Computed values

r²SCAN run on hexagonal gallium(III) nitride, pair made of substitutional Sc on the Ga site and interstitial H (Sc_Ga–H_i), charge +1, Cs symmetry, local vibrational mode: the highest of 5, mainly a stretch of N-H finished: harmonic wavenumber = 3340 cm-1, harmonic wavenumber (D in place of the defect's H) = 2439 cm-1, harmonic wavenumber (¹⁵N in place of ¹⁴N at an N 1.02 Å from the defect's H) = 3332 cm-1
r²SCAN+rVV10 run on OH-terminated α-quartz SiO2(0001) (geminal silanols, 9.7 OH/nm²), etch step (*O)2Si(OH)2 + H2O(g) + NH3(g) → (*O)Si(OH)3 + *OH + NH3(g) (H2O breaking the Si-O back bond, with NH3 as the proton's relay), supercell cross-section 1.44 nm² finished: change in the cell's outward dipole (after the step, with any gaseous product gone, from the surface before the step) = 0.15 e Å
ωB97M-V//ωB97X-D3(BJ) run on reaction IrO(OH)2(g) + e⁻ → IrO(OH)(g) + OH⁻(g) (remark: not checked against measurements) finished: thermochemical threshold energy at 0 K = 1.25 eV
CCSD(T)//ωB97X-D3(BJ) run on electron-impact ion-pair formation from gas-phase SnO(OH) giving Sn(OH)⁺ and O⁻ (remark: not checked against measurements) finished: thermochemical threshold energy at 0 K = 8.82 eV
PBE0-D3(BJ)/SMD//B3LYP-D4 run on aqueous cleavage of the Si-C bond of Si(OH)3-CH2SiH3 (a cluster model of SiC or SiCO) by HF with H3O⁺, 3 further explicit waters, etchant at 1 mol/L, its parts already together, dissociative path (remark: this method missed its lab check; no saddle was found, so a constrained structure stands in for it; in ωB97M-V/SMD it lies below a neighboring minimum, so is no barrier from that side) finished: Gibbs energy of the third transition state relative to the separated reactants (Si-F forms and 2 H transfers, 25 °C) = 113.1 kJ/mol
DD-PBE0 run on interstitial O in amorphous InGaZnO4 of low density (5.53 g/cm³), at a site where it rests at charge 0 as a peroxide ion, with O bonded to Ga at 1.99 Å, Zn at 2.10 Å, Zn at 2.43 Å, and O bonded to Zn at 1.98 Å, Zn at 2.01 Å, Fermi level at the conduction band minimum, against ½O2 (remark: a learned potential made the glass; not checked against measurements, and a related check on crystals missed; one site in one model) finished: formation energy (charge 0) = 0.31 eV, formation energy (charge -2) = -2.65 eV
RPBE + Boltzmann transport run on cubic zirconium trialuminide (remark: the same calculation in r2SCAN missed its lab check) finished: phonon-limited resistivity at 295 K = 10.3 μΩ cm, phonon-limited resistivity at 373 K = 13.5 μΩ cm, phonon-limited resistivity at 673 K = 25.6 μΩ cm
transition-state theory on HSE06-D3(BJ)//r²SCAN+rVV10 (no better than guessing on published processes) run on Si(100)-(2×1), with one H on each dimer atom versus methylated amorphous SiO2 (a model of SiOCH), with 2.8 Si-CH3 and 1.4 OH per nm², initial uptake of SiH2I2 with no inhibitor, gas-phase precursor at a pressure of 10 Pa (remark: r2SCAN+rVV10 missed its lab check on sticking probabilities; first steps on ideal surfaces, not a film's selectivity; one patch of a glass that a learned potential made; the limits are for a further step that takes 1 s or no time; the slab may have a lower form; this approach missed its lab check on selectivity; uptake on H-terminated Si is rough) finished: lower limit of log10 of the uptake rate on H-terminated Si over that on SiOCH (250 °C) = -6.1, lower limit of log10 of the uptake rate on H-terminated Si over that on SiOCH (400 °C) = -4.3, lower limit of log10 of the uptake rate on H-terminated Si over that on SiOCH (550 °C) = -3.2, upper limit of log10 of the uptake rate on H-terminated Si over that on SiOCH (250 °C) = -4.1, upper limit of log10 of the uptake rate on H-terminated Si over that on SiOCH (400 °C) = -2.8, upper limit of log10 of the uptake rate on H-terminated Si over that on SiOCH (550 °C) = -1.9
HSE run on baddeleyite (zirconium oxide), substitutional Os on the Zr site (OsZr), net spin moment: 2 μB for charge 0, 1 μB for charge -1 finished: mass-weighted displacement ΔQ between the charge states (0/-1) = 1.48 amu^½ Å, largest displacement of an atom between the charge states (0/-1) = 0.15 Å
ωB97M-V//ωB97X-D3(BJ) run on the gas-phase dissociative electron attachment e⁻ + HfCl2 → HfCl + Cl⁻ (remark: not checked against measurements) finished: thermochemical threshold energy at 0 K = 1.67 eV
one-shot HSE06 on r²SCAN+rVV10 orbitals and geometries run on free-standing (010) slab of monoclinic (P21/c) HfO2 with 6 cation layers, after replacement of 1 O with 1 NH per 26 Å² on each of the two surfaces (remark: not checked against measurements; sensitive to the arrangement of H; the k-mesh can miss a band edge) finished: electron affinity (from the bulk band edge, mean of both faces) = 2.08 eV
transition-state theory on rev-vdW-DF2//r²SCAN+rVV10 run on bare (100) face of TiN, reaction Hf(NMe2)4 → C8H23HfN4* + H* (by C-H scission, on the surface's metal atoms; Hf(NMe2)4 = tetrakis(dimethylamido)hafnium) at a full inhibitor layer of butanethiol (bound by BuSH → C4H9S* + ½ H2; 5.6 per nm²), in-plane cell area 1.78 nm², pressure of the gas 10 Pa (remark: not checked against measurements; from a constrained structure, not a true saddle; its electronic state is in doubt; the final products' energy is unknown; the inhibitors move aside, over an unknown barrier; the reference layer relaxed to a lower form; with estimated vibrations) finished: log10 of the net rate per site in s⁻¹, ignoring competing reactions (150 °C) = -69.6, log10 of the net rate per site in s⁻¹, ignoring competing reactions (250 °C) = -57.8, log10 of the net rate per site in s⁻¹, ignoring competing reactions (350 °C) = -49.7
rev-vdW-DF2//r²SCAN+rVV10 run on Al(111) with a terrace H coverage of 3.6 nm⁻², etch step *AlH + *H → AlH2(g) (the Al is an adatom, and takes H from the terrace), 1.10 nm^2 surface supercell (remark: not checked against measurements; the open-shell product is less sure) finished: overall barrier (largest rise from any state to a later one, desorption included) = 2.32 eV
RPBE//r²SCAN+rVV10 run on W(110)-(2×1)-O surface (0.5 ML, threefold hollow sites), reaction Hf(NMe2)4 → Hf(NMe2)3* + NMe2* (dissociative adsorption), periodic surface cell, 1.13 nm² (remark: not checked against measurements) finished: reaction energy (from the separated reactants to the product) = 0.95 eV, reaction energy (from the separated reactants to the product, at the best site found) = 0.25 eV
RPBE on rescaled r²SCAN geometries run on WSi2 (I4/mmm), free-standing 1.65 nm diameter [100] nanowire, 51 atoms per repeat, as W17Si34, 300 K, current along the wire (remark: not checked against measurements; functionals differ widely on its moments; the k-mesh may miscount a channel) finished: ballistic conductance = 9.49 G₀, ballistic conductance per cross-sectional area = 0.338 ×10¹⁵ S/m², ratio to the bulk's ballistic conductance per area = 2.59, ratio to the bulk's conductivity (at the same constant relaxation time) = 0.769, share of the ballistic conductance in the majority spin channel = 46 %
r²SCAN run on In-Ga-Zn oxide (amorphous, 4:2:3 metal atomic ratio), O atom (bonded to 1 In, 1 Ga and 2 Zn; 3.97 Å from the defect) at interstitial H (charge -1; as a hydroxyl; nearest metals Zn at 2.4 Å, Zn at 2.4 Å, Ga at 2.5 Å, Zn at 2.6 Å and Ga at 2.8 Å) (remark: not checked against measurements; a learned potential made the glass; it may ionize in a larger cell; metals trap two of the electrons, and in HSE06 such forms are almost never as stable as charge +1; without the cell's charged background, about 0.2 eV higher per unit of positive charge; with the core hole its sign may differ) finished: initial-state O 1s binding-energy shift (relative to its element's mean in the defect-free film) = 0.18 eV, initial-state O 1s binding-energy shift (relative to the same atom without the defect) = -0.10 eV
r²SCAN on r²SCAN+rVV10 geometries run on B/P co-doped amorphous silica (3 B and 2 P per 14 Si, Si28B6P4O75 supercell), reaction P=O + H2O → P(OH)-OH of one molecule with one P=O bond, at one 1.45 Å bond picked as typical, with the attacked P bonded to O at 1.45, O at 1.57, O at 1.57 and O at 1.58 Å, and the double bond's O to P at 1.45 Å, the 1st of 2 such (remark: barely checked against measurements; the glass is a bond-switching model; probably about 0.2 eV too low, to judge by coupled cluster on molecules) finished: transition-state energy (relative to the free gas and the empty glass) = 1.09 eV
r²SCAN + one-dimensional multiphonon theory with HSE06 coupling run on beta-Ga2O3 (C2/m), vacancy of Ga, on the Ga site with 4 O neighbours at a mean 1.84 Å, net spin 2 μB at charge -1 and 1 μB at charge -2, in a metastable form at charge -2 (remark: one charge is never the lowest (negative U); the carrier changes its orbital on the way; the host also self-traps holes; from an extrapolated curve; other routes probably dominate; such values missed their lab check badly, and real capture can be far faster) finished: direct multiphonon capture cross-section at 300 K (hole capture at charge -2) = 2.7e-15 cm²
transition-state theory on r²SCAN+rVV10 run on Mo(110) (clean surface), reaction Hf(NMe2)4 → Hf(NMe2)3* + NMe2* (Hf(NMe2)4 = tetrakis(dimethylamido)hafnium) at a full inhibitor layer of pyridine (bound by pyridine → C5H4N* + ½ H2; 4.6 per nm²), in-plane cell area 1.54 nm², pressure of the gas 10 Pa (remark: not checked against measurements; a higher saddle may lie on the way; with estimated vibrations) finished: log10 of the prefactor of the reaction from the adsorbed state in s⁻¹ (250 °C) = 9.0, log10 of the rate constant of the reaction from the adsorbed state in s⁻¹ (250 °C) = -25.8
r²SCAN + T-matrix and Boltzmann transport run on zinc-blende Ge0.5Si0.5 (No. 216), substitutional P on the Ge site (PGe), ordered structure, +1 charge state, defect concentration 1×10²⁰ cm⁻³, electron-phonon scattering neglected (remark: this method missed its lab check on dopants that give free carriers; the real, disordered material conducts heat much less well) finished: lattice thermal conductivity at 300 K (free paths limited by boundaries to 20 nm) = 8.79 W/(m K), lattice thermal conductivity at 300 K (free paths limited by boundaries to 100 nm) = 21.1 W/(m K), lattice thermal conductivity at 300 K (free paths limited by boundaries to 1000 nm) = 48.7 W/(m K)
harmonic transition-state theory on RPBE//rev-vdW-DF2 run on dissociation of adsorbed SiCl4 into adsorbed SiCl3 and Cl on Ni/Si-terminated NiSi(010) (b < a < c setting) finished: log10 of the backward rate constant in s⁻¹ (300 °C, per site at unit coverages) = -2.0, log10 of the reaction probability per collision from the gas (300 °C) = -13.4
RPBE run on cobalt at the coincidence-lattice interface of copper (111) with the nitrogen-terminated (111) face of TiN, 1 solute per 0.66 nm², 4:3 surface unit cell match, twist angle 30°, TiN strain -2.4% and -2.4% (remark: the same calculation in r2SCAN missed its lab check; an idealized interface, with no sites tried inside the TiN) finished: Rice-Wang change in the work of separation per solute atom (negative if embrittling) (solute on the Cu fracture surface) = 0.35 eV
rev-vdW-DF2 run on AbA/BcB/CaC-stacked 3-layer WSe2, stacking listed bottom to top, anions in uppercase, under an out-of-plane electric field D/ε0, positive pointing up, fixed atomic positions (remark: not checked against measurements) finished: out-of-plane electronic polarizability per area over ε0 (slope of the potential step against the field) = 17.01 Å
PBE0-D3(BJ)//ωB97X-D3(BJ) run on gas-phase dissociative electron attachment e⁻ + ZnCpEt → ZnCp⁻ + C2H5 (remark: not checked against measurements) finished: thermochemical threshold energy at 0 K = 0.91 eV